Calculated properties

Compound, Case, Method, Remark, Quadrupole coupling C_Q of ⁶⁷Zn [MHz]
amorphous InGaZnO4 of low density (5.24 g/cm³), "Zn atom (bonded to 4 O; to 3 O without the defect; 3.75 Å from the defect) at interstitial H (charge -1; as H on metal; nearest metals Ga at 1.5 Å, Ga at 2.8 Å, Zn at 3.0 Å, Ga at 3.1 Å and Zn at 3.7 Å)", HSE06 on r2SCAN geometries, such values missed their lab check; a learned potential made the glass; usually not the lowest form at this charge, 48.2